Computed values

1. ordered In₀.₂Ga₀.₈As (I4̄, No. 82): GGA-PBEsol elastic constant C33 102.2 GPa, elastic constant C44 50.09 GPa, Poisson's ratio (Hill average) 0.255, Vickers hardness (empirical estimate) 5.886 GPa, longitudinal speed of sound in a polycrystal 4.689 km/s, transverse speed of sound in a polycrystal 2.690 km/s